Computed values

We ran DFT-r2SCAN on intermetallic Pd12Au6Sn (R-3) and found that its E_f is -0.19 eV atom⁻¹. We ran DFT-r2SCAN on B2 MgSc (Pm-3m) and found that its E_f is -0.04 eV atom⁻¹. When Ti3PtC2 (titanium platinum carbide) (P6_3/mmc) is calculated with DFT-r2SCAN, the E_f is -0.96 eV atom⁻¹. We ran DFT-r2SCAN on Hf12Sn3TcO32 (hafnium tin technetium oxide) (C2) and found that its E_f is -3.27 eV atom⁻¹. We ran DFT-r2SCAN on DyFeSi (dysprosium iron silicide) (P4/nmm) and found that its E_f is -0.55 eV atom⁻¹. We ran DFT-r2SCAN on Tb3CoO6 (terbium cobalt oxide) (Cmc2_1) and found that its E_f is -3.21 eV atom⁻¹. We ran DFT-r2SCAN on sodium gadolinium sulfide (NaGdS2) (R-3m) and found that its E_f is -2.10 eV atom⁻¹. We ran DFT-PBEsol on V64NiAl31C32 (P-6m2) and found that its E_f is -0.57 eV atom⁻¹.